Simulation summary

formula; space group; method; formation energy [eV/atom]
rhombohedral Bi2Sn2SrAs2; No. 166; DFT (r2SCAN); -0.4
CuSi2; Cmcm; DFT (r2SCAN); 0.2